Compound & Symmetry & System & Theory & Remark & Result \\
\hline
(0001) surface of α-Al$_2$O$_3$, hydroxylated with 15.3 bridging OH per nm² & - & reaction O-H* + (O)2GaMe* → (O)3Ga* + CH4 (later ligand exchange; following O-H* + GaMe3 → O-GaMe2* + CH4 and then O-H* + O-GaMe2* → (O)2GaMe* + CH4; the grafted Ga is bonded to two O and one OH of the surface), 1.37 nm² cell & r²SCAN+rVV10 & this method missed its lab check on barriers & activation energy 1.61 eV; reverse activation energy relative to the adsorbed products 1.24 eV \\
Co substituting for Al at the Σ7 (321)[-111] symmetric tilt grain boundary in CsCl-type NiAl & - & one solute atom per 0.92 nm² & r2SCAN & not checked against measurements & Rice-Wang change in work of separation per solute atom, solute left in its as-cleaved position (negative if embrittling) 0.46 eV; work of separation with solute minus that without, per area (solute not moved to another surface site after cleavage) 0.08 J/m2; as-cleaved fracture-surface segregation energy relative to substitutional solute in bulk NiAl (negative = attractive) 0.16 eV \\
amorphous multicomponent oxide with In, Ga and Zn cations in a mole ratio of 2:3:1 & - & O atom (neighbours Ga at 1.88 Å (which has 4 O), Zn at 2.09 Å (4 O), In at 2.21 Å (5 O), Ga at 2.23 Å (5 O); 2.1 Å from the defect) at an O vacancy (charge +2; the missing O was bonded to 1 In and 2 Ga; nearest metals In at 2.0 Å, Ga at 2.3 Å, Ga at 2.5 Å, Ga at 3.5 Å and Ga at 3.7 Å), 1 eV broadening, energy scale calibrated to ZnO's measured peak & r²SCAN with half a core hole & not checked against measurements; a learned potential made the glass; includes a lasting rearrangement of the glass & cross section at the 1st of 2 maxima in the O K-edge NEXAFS spectrum 1.81 Mb; O K-edge absorption cross section at the 2nd of 2 peaks 0.61 Mb \\
amorphous indium gallium oxide with an atomic In:Ga ratio of 1:1 & - & O atom (bonded to 3 Ga; 3.37 Å from the defect) at an O vacancy (charge +2; the missing O was bonded to 1 In and 2 Ga; nearest metals In at 2.4 Å, Ga at 2.9 Å, In at 3.3 Å, Ga at 3.4 Å and Ga at 3.5 Å) & LAK on r²SCAN geometries & such values missed their lab check; a learned potential made the glass; includes a lasting rearrangement of the glass & oxygen-17 quadrupolar coupling C_Q 4.83 MHz \\
aqueous cleavage of the Si-N bond of Si(OSiH3)3-NHSiH3 (a cluster model of silicon oxynitride) by HO2⁻ (keeping its O-O bond) & - & 3 further explicit waters, etchant at 1 mol/L, associative path & PBE0-D3(BJ)/SMD//B3LYP-D4 & this method missed its lab check; ωB97M-V's Si-N barriers are far below those from measured etch rates & effective activation Gibbs energy at 25 °C (maximum rise above the lowest preceding minimum, reactants included) 37.9 kJ/mol; per-bond log10 TST rate (rate in s⁻¹) for 1 M etchant at T = 25 °C 6.2 \\
ordinary Si-O bond near the o-phase HfO$_2$(100)/a-SiO$_2$ interface & - & 0.6 Å into the amorphous SiO2 from interface 1, total charge 0, reaction: Si-O + H2 → Si-H + H-O & r2SCAN & one path at one site in one model; may include a change elsewhere in the stack; not checked against measurements & forward energy barrier 2.83 eV; reverse activation energy 0.57 eV; total-energy change from initial to final state 2.25 eV \\
amorphous multicomponent oxide with In, Ga and Zn cations in a mole ratio of 5:1:6 & - & O atom (bonded to 1 In, 1 Ga and 1 Zn; 2.95 Å from the defect) at an O vacancy holding two H (charge +2; as one H on metal and a hydroxyl; the missing O was bonded to 4 Zn; nearest metals Zn at 1.9 Å, Zn at 1.9 Å, Zn at 2.0 Å, Zn at 2.0 Å and Ga at 3.6 Å) & r2SCAN & such values missed their lab check; a learned potential made the glass & oxygen-17 quadrupolar coupling C_Q 4.75 MHz; electric-field-gradient (EFG) asymmetry η 0.16 \\
diamond cubic Si & Fd-3m, no. 227 & substitutional tin dopant complexed with copper at an interstitial site, charge 0, spin 1/2, about C2v symmetry, nucleus: Sn with 4 Si at 2.53 to 2.59 Å and 1 Cu at 2.77 Å, part of the defect, 2.77 Å from the atom with the most spin & DD-PBE0 on HSE06 geometries & probably depends on the cell's size & site spin magnetisation (Voronoi-cell integration) 0.008 electrons \\
α-cristobalite SiO$_2$ (101) with silanol number α$_{OH}$ = 4.9 nm⁻² (single silanols) & - & Cl atom (bonded to Nb; Cl-Nb 2.36 Å; one of 4 alike) of intact adsorbed NbCl5, coverage 0.61 per nm² & HSE06 ΔSCF on r²SCAN+rVV10 geometries & not checked against measurements & ΔBE Cl 2p3/2 vs. gaseous NbCl$_5$ reference averaged over 5 Cl atoms bonded to Nb -1.17 eV \\
amorphous multicomponent oxide with In, Ga and Zn cations in a mole ratio of 5:1:3 & - & In atom (bonded to 5 O; 3.52 Å from the defect) at interstitial H (charge -1; as a hydroxyl; nearest metals Zn at 2.4 Å, Zn at 2.5 Å, In at 2.7 Å, In at 3.0 Å and Zn at 3.1 Å) & r2SCAN & such values missed their lab check, which had only other elements; a learned potential made the glass; it may ionize in a larger cell; metals trap two of the electrons, and in HSE06 such forms are almost never as stable as charge +1; the sign means little, as η is near 1 & indium-115 quadrupolar coupling C_Q 138 MHz; electric-field-gradient (EFG) asymmetry η 0.99 \\
monoclinic ZrO2 & P21/c & N on O's site next to N on O's site, charge +2, at a 3-fold site of O, C1 symmetry, local vibrational mode: the only one, mainly a stretch of N-N & HSE06 at r²SCAN's lattice & its lab check passed, but had no case like this; the ground state's spin is unsure & wave number within the harmonic approximation 1525 cm-1 \\
a-GeS$_2$ & - & reaction S-S + HCl → S-Cl + H-S of one molecule with one S-S bond, at one 2.06 Å bond picked for a low product, with the attacked S bonded to 1 S and 1 Ge, and the leaving S to 1 S and 1 Ge at an angle of 114° to the bond, before the molecule comes & r²SCAN+rVV10 & a learned potential made the glass & net charge on the attacked S by Bader partitioning -0.30 e; QTAIM charge of the leaving S atom -0.30 e \\
adsorbed SiH$_3$(NiPr$_2$) on clean GaN(10-10) & - & coverage 1.01 per nm², reacted: split into SiC6H16N (on Ga and N) and H (on Ga), 1 Si-H bond opened & HSE06-D3//r²SCAN+rVV10 & not checked against measurements; other products may be lower & adsorption energy of the reacted state relative to the gas-phase molecule (negative if exothermic) -3.48 eV \\
the intermediate in the aqueous cleavage of the Ga-O bond of Ga(OH)2(H2O)-OSi(OH)3 (a cluster model of a silicate of Ga) by F⁻ & - & 3 further explicit waters, etchant at 1 mol/L, a path on which the metal first binds the new group; at this point: with the bond whole and a new group other than water on the metal & ωB97M-V/SMD//B3LYP-D4 & - & Ga(central)–O(leaving) Wiberg index 0.62; IAO-derived charge of the gallium center 1.40 e; leaving O atom charge (IAO) -1.03 e; Wiberg bond index of the newly formed Ga–F bond 0.57 \\
amorphous multicomponent oxide with In, Ga and Zn cations in a mole ratio of 4:2:3 & - & H atom (neighbours Zn at 1.58 Å (which has 3 O), Ga at 1.79 Å (4 O); nearest O at 2.39 and 2.56 Å) at an O vacancy with one H 3.1 Å away (charge 0; as H on metal; the missing O was bonded to 1 In, 1 Ga and 2 Zn; the metals nearest to the vacant site are Zn at 1.9 Å, In at 2.2 Å, In at 2.4 Å, Ga at 2.7 Å and Ga at 3.4 Å) & LAK on r²SCAN geometries & not checked against measurements; a learned potential made the glass; it may ionize in a larger cell; this form is never the stable one in HSE06 & Fermi contact term of the ¹H hyperfine interaction 19.5 MHz; A$_{min}$(¹H) (hyperfine principal value of smallest magnitude) 18.1 MHz; principal value of A(¹H) with the second-largest magnitude 18.3 MHz; strongest principal hyperfine coupling to the hydrogen-1 nucleus 22.0 MHz \\
gaseous InH3(NMe3) & - & name: trihydrido(trimethylamine)indium & G0W0@ωB97X-D3(BJ)//ωB97X-D3(BJ) & - & negative of the energy of occupied level 1 relative to vacuum, counted from the highest, degenerate levels grouped 9.7 eV \\